DFT results

Compound; Symmetry; Case; Method; Remark; Result
second intermediate of Si-O bond breaking in the aqueous etching of SiO2 by HCl (modeled with the SiF3-OSiH3 cluster); -; "3 further explicit waters, etchant at 1 mol/L, its parts already together, associative path; at this point: adduct"; ωB97M-V/SMD//B3LYP-D4; -; "Si-O Wiberg bond order (bond to the leaving group) 0.63; intrinsic atomic orbital charge on the central Si 2.02 e; intrinsic atomic orbital charge on the leaving O -0.98 e"
CH3NH2* → CH2NH2* + H* on W(110); -; -; harmonic transition-state theory on optB88-vdW//rev-vdW-DF2; the same calculation in rev-vdW-DF2 missed its lab check on barriers; "log10 of the forward rate constant in s⁻¹ (200 °C) 5.2; log10 of the forward rate constant in s⁻¹ (300 °C) 6.4; log10 of the forward rate constant in s⁻¹ (400 °C) 7.2; log10 of the backward rate constant in s⁻¹ (300 °C, per site at unit coverages) 1.7; log10 of the reaction probability per collision from the gas (300 °C) 0.0"
a-InGaZnO (In:Ga:Zn = 3:2:1); -; "In atom (neighbours O at 2.02, 2.16, 2.19, 2.21 and 2.25 Å; nearest metal Ga at 2.96 Å; 2.54 Å from the defect) at an O vacancy (charge +2; the missing O was bonded to 3 In and 1 Ga; nearest metals In at 2.1 Å, In at 2.5 Å, In at 2.5 Å, Ga at 2.8 Å and Ga at 3.7 Å)"; r²SCAN; "such values missed their lab check, which had only other elements; a learned potential made the glass"; "quadrupole coupling C_Q of ¹¹⁵In -330 MHz; field-gradient asymmetry η 0.30"
zinc-blende indium phosphide; F-43m; substitutional As impurity at the In site (As(In)), net charge +2 e; GGA-PBEsol; -; "distance from As to P (the 4 nearest P) 2.39 Å; stretching force constant between As and P (the 4 nearest P) 4.6 eV/Å²"
Sn + La system (two neutral atoms in free space); -; pair energy minus the sum of the isolated-atom energies, lowest state found; scalar-relativistic r2SCAN; not checked against measurements; "interaction energy (0.8 Å apart) 758.0 eV; interaction energy (0.9 Å apart) 479.7 eV; interaction energy (1 Å apart) 307.8 eV; interaction energy (1.1 Å apart) 202.4 eV"
C; Fd-3m; interstitial C next to interstitial H, in its lowest form at each charge; HSE; -; "lowest principal value of the elastic dipole (positive if it expands the crystal) (charge +1, Fermi level at the valence band top) 21.5 eV; middle principal value of the elastic dipole (positive if it expands the crystal) (charge +1, Fermi level at the valence band top) 26.8 eV; highest principal value of the elastic dipole (positive if it expands the crystal) (charge +1, Fermi level at the valence band top) 60.5 eV"
AlSb (aluminum antimonide); F-43m; intrinsic stacking fault (ISF) on (111), 2% biaxial tensile strain in the plane; r²SCAN; not checked against measurements; fault energy 40.6 mJ/m²
polar orthorhombic (Pca21) HfO2 with Be on 6.25% of the cation sites and compensating vacancies on 3.12% of the O sites; -; stress-free, one quasi-random Hf30Be2O62 cell, uniform polarization reversal with the polar and spacer layers swapping roles; r2SCAN+rVV10; "this method missed its lab check; another path to the same state is lower; real films switch at far lower fields"; "intrinsic coercive field from the path's steepest slope (forward) 19.2 MV/cm; intrinsic coercive field from the path's steepest slope (backward) 14.8 MV/cm"
SiH3N(C(CH3)(NCH3))(CH3) adsorbed on Sc/Si-terminated ScSi(010) (axes c < a < b); -; -; r2SCAN+rVV10//rev-vdW-DF2; the same calculation in rev-vdW-DF2 missed its lab check; "adsorption energy (negative if bound) -2.49 eV; formation energy (against CH4(g), NH3(g), SiH4(g) and H2(g)) 2.38 eV"
Si3Ge (P-4m2) at a substitutional Sn doping level of 1.5×10²¹/cm³ (12.5% of Ge positions); -; ordered-alloy model without spin-orbit coupling, periodic arrangement of neutral dopant atoms, undoped bulk r2SCAN cell dimensions; LAK on r2SCAN geometries; not checked against measurements; "band velocity relative to the undoped band's (corrected for the array's band folding, conduction band, at the level that one electron per dopant would reach) 1; spectral weight kept by the unfolded band (conduction band, at the level that one electron per dopant would reach) 98 %; share of the band on Sn (conduction band, at the level that one electron per dopant would reach) 4.8 %; share of the band on the replaced atom before doping (conduction band, at the level that one electron per dopant would reach) 4.4 %"
Rh(211) with adsorbed CH3CHCHC; -; -; rev-vdW-DF2; this method missed its lab check; formation energy (against CH4(g) and H2(g)) 2.54 eV
CH3CH2C(O)CHCCHC* → CH3CHC(O)CHCCHC* + H* on Ru(0001); -; -; rev-vdW-DF2; not checked against measurements; reaction energy (each species adsorbed separately) -0.27 eV
gas-phase dissociative electron attachment e⁻ + AlMeBr2 → AlBr2 + CH3⁻; -; -; CCSD(T)//ωB97X-D3(BJ); not checked against measurements; thermochemical threshold energy at 0 K 3.46 eV
F on O's site in amorphous In-Ga-Zn oxide (In:Ga:Zn = 2:1:2); -; at an O site originally bonded to Zn at 1.97 Å, In at 2.04 Å, In at 2.09 Å; DD-PBE0; "a learned potential made the glass; not checked against measurements; one site in one model"; transition level below conduction band (+1/-1) -1.12 eV
WSi2 (tungsten disilicide); I4/mmm; C11b-type structure, fully relaxed shear deformation in the (013)[100] system; r²SCAN; -; "strain energy (at 1.4% shear strain) 1.8 meV/atom; strain energy (at 3.5% shear strain) 11.2 meV/atom; strain energy (at 7% shear strain) 44.4 meV/atom; strain energy (at 10.5% shear strain) 97.6 meV/atom; strain energy (at 14% shear strain) 167.7 meV/atom; strain energy (at 17.5% shear strain) 250.4 meV/atom"
amorphous In-Ga-Zn oxide (In:Ga:Zn = 1:1:2); -; "O atom (bonded to 3 In and 1 Zn; 3.03 Å from the defect) at an O vacancy (charge 0; the missing O was bonded to 1 Ga and 2 Zn; nearest metals Ga at 1.5 Å, Zn at 1.6 Å, Zn at 1.7 Å, Zn at 3.2 Å and Ga at 3.3 Å)"; HSE06 on r2SCAN geometries; "such values missed their lab check; a learned potential made the glass; the sign means little, as η is near 1"; quadrupole coupling C_Q of ¹⁷O -3.48 MHz
amorphous Al2O3 surface with OH at an areal density of 7.2 nm⁻²; -; "C atom (in C2F3O2; bonded to 3 F and C) of reacted CF3COOH (split into C2F3O2 (on Al) and H (on O)), coverage 0.90 × 10¹⁴ cm⁻²"; PBEsol ΔSCF on r2SCAN+rVV10 geometries; "its lab check passed, but had no case like this; one small patch, and a learned potential made the glass; the surface is metastable, as it has a lower form; other products may be lower"; core-level C 1s binding energy (from the vacuum level of the adsorbate-free surface, calibrated to one measured line) 297.50 eV
Σ3 [1-10](111) symmetric tilt grain boundary in RuAl of CsCl type, doped with F on an interstitial site; -; 1 solute atom per 0.62 nm²; RPBE; "not checked against measurements; the fracture surfaces are metastable"; Rice-Wang change in the work of separation per solute atom (negative if embrittling) (solute at its most stable site on either fracture surface) -2.82 eV
gas-phase reaction GeH3(NEtMe) → GeH3(NHMe) + C2H4; -; -; ωB97M(2)//PBE0-D3(BJ); not checked against measurements; reaction enthalpy at 298 K 80.2 kJ/mol
isolated slab with 6 metal-atom layers built from bulk ferroelectric Pca21 ZrO2 in the (001) orientation; -; polar c direction, ε∥ = +1.5% (biaxial), each 27 Å² cell carrying 1 extra OH⁻ on its positive surface and 1 extra H⁺ on its negative surface; r2SCAN on r2SCAN+rVV10 geometries; "not checked against measurements; sensitive to the arrangement of H"; vacuum level at the polarization's positive face minus that at its negative face 0.21 eV
CoSi2 (cobalt disilicide); Fm-3m; 1/2[1-10](111) slip, cut at d = 1.52 Å, normal strain ε⊥ = +3% (tension positive), with the work term of the constant normal stress included; LDA on r2SCAN geometries; not checked against measurements; unstable stacking fault energy (also relaxed sideways) 1684 mJ/m²
GaAl7N8; Cm; H on N's site, an ordered alloy, on the 4b site with 3 Al + 1 Ga neighbours at a mean 1.90 Å, with the pure elements as reservoirs; rev-vdW-DF2 with HSE06 band edges; not checked against measurements; "formation energy with Fermi level in mid gap 4.78 eV; most stable charge with Fermi level in mid gap 2 e"
CH adlayer on the Al-terminated Al3Ti (110) facet; -; surface cell area 1.4 nm²; rev-vdW-DF2; "not checked against measurements; the surface itself rearranges; at best metastable in rev-vdW-DF2; may be far too high, as forms that rebuild the surface were set aside"; mean formation energy per adsorbate (9.3 per nm², against CH4(g) and H2(g)) 1.54 eV
Sb in place of one Ti atom in the top plane of the Ti(0001) surface; -; -; BEEF-vdW on rescaled rev-vdW-DF2 geometries; "the same calculation in rev-vdW-DF2 missed its lab check on pure metals; magnetic, but relaxed without spin"; substitution energy (Sb taken from gaseous SbH3 minus 3/2 H2, Ti returned to solid Ti) -4.15 eV
the gas-phase protolysis TiCl4 + CH3CH(CH3)OH → Ti(CH3CH(CH3)O)Cl3 + HCl; -; -; ωB97X-D3(BJ); -; "Ti-O distance (new bond in the first product) 1.71 Å; Ti-O Mayer bond order (new bond in the first product) 1.20; Hirshfeld charge on the Ti in the first product 0.47 e; H-Cl distance (new bond in the second product) 1.28 Å; H-Cl Mayer bond order (new bond in the second product) 0.99"
4H-silicon carbide; -; defect pair of a Si-site vacancy and a H interstitial (V(Si)–H(i)), 4H polytype, charge 0, spin 3/2, on the hexagonal site of Si, about C3v symmetry, nucleus: Si with 4 C at 1.85 to 1.89 Å, 1.85 Å from the atom with the most spin, mean of 3 alike; r2SCAN on HSE06 geometries; "a state with opposed spins is lower; not HSE06's ground state; the isotropic part lacks core polarization"; "isotropic ²⁹Si hyperfine coupling a 10.6 MHz; axial ²⁹Si hyperfine coupling b (A∥ = a + 2b) 0.11 MHz"
bare NiSi(010), in the setting Pnma, whose b is the shortest axis; -; "surface Ni atom (bonded to 4 Si, and to Cl of the adsorbate; 0.2 Å above the adsorbate-free surface's top heavy atom) beside reacted SiMe2Cl2 (split into C2H6ClSi (on Ni and Si) and Cl (on Si)), coverage 0.89 per nm²"; r2SCAN on r2SCAN+rVV10 geometries; "the thin slab distorts; the surface is metastable, as it has a lower form; other products may be lower"; "Bader charge of Ni (ground state) -0.38 e; Bader charge of Ni (with the core hole, counting its charge) 0.00 e"
Mn substituting for Sc at the Σ5 (310)[001] symmetric tilt grain boundary in L12 Al3Sc; -; 0.95 solute atoms per nm²; r²SCAN; -; "shortest Mn-Al distance 2.75 Å; shortest Mn-Sc distance 3.44 Å; expansion normal to the boundary, relative to the clean one -0.06 Å; magnetic moment of the Mn solute 3.51 μB"
AlH(CH2)(CH3) + NH3 abstraction channel of the gas-phase AlH(CH3)2 + NH2 reaction; -; -; ωB97M-V//ωB97X-D3(BJ); -; "Eckart tunneling factor at the highest transition state (100 °C) 1; Eckart tunneling factor at the highest transition state (200 °C) 1; Eckart tunneling factor at the highest transition state (300 °C) 1; Eckart tunneling factor at the highest transition state (400 °C) 1"
diamond cubic silicon; Fd-3m; defect pair of substitutional Pt and an O interstitial (Pt(Si)–O(i)), charge 0, Cs symmetry, local vibrational mode: the highest of 2, an asymmetric Si-O-Si stretch; RPBE at r2SCAN's lattice; -; harmonic wavenumber (64-site cell, one k-point) 1057 cm-1
amorphous Si3N4 with 4.3 NH2 and 4.3 NH per nm²; -; "C atom (bonded to 2 H and 2 C; one of 2 alike) of intact adsorbed BuNH2, coverage 0.86 per nm²"; r2SCAN ΔSCF on r2SCAN+rVV10 geometries; "its lab check passed, but had no case like this; one small patch, and a learned potential made the glass; the surface is metastable, as it has a lower form; a bond of the surface opens"; core-level C 1s binding energy (from the vacuum level of the adsorbate-free surface, calibrated to one measured line) 290.07 eV
individual Ta adatom at the Cu(111) B-step with triangular microfacets; -; -; RPBE; "the same calculation in r2SCAN+rVV10 missed its lab check on metal adatoms; the adatom is metastable, as it's lower once it enters or rearranges the surface; functionals disagree on its spin"; adsorption energy at the step's foot, from the free atom (negative if bound) -4.614 eV